Simulation summary

Experiment gives NiS2 (Pa-3) an ordered moment of 1.17 μB (for Ni).
Task: estimate the HSE06+D3 result for NiS2 (space group Pnnm).
Answer: largest atomic magnetic moment 1.47 Bohr magnetons, saturation magnetization 0.00 T and magnetic energy difference ΔE = E_other − E_FM (lowest-energy other order) -73 meV per magnetic atom

Task: estimate the r2SCAN result for TcMn6Ir6 (space group Pmmm).
Answer: largest atomic magnetic moment 3.58 Bohr magnetons, saturation magnetization 0.00 T, absolute spin polarisation at the Fermi level 0.0 % and magnetic energy difference ΔE = E_other − E_FM (lowest-energy other order) -327 meV per magnetic atom